DFT-LDA predicts that hexagonal CaBi (P63/mmc, No. 194) (+0.8% biaxial strain in the (0001) plane) has a density of states within about 0.2 eV of the Fermi level of 0.333 states/eV per atom, a mean Fermi velocity of 7.709 10⁵ m/s and a mean in-plane stress, positive in tension of 0.698 GPa. HSE predicts that monoclinic Ba3SrC8 (C2, No. 5) (+5.4% shear strain between [100] and [010]) (remark: without LO-TO splitting) has a highest zone-center phonon frequency of 1945 cm⁻¹.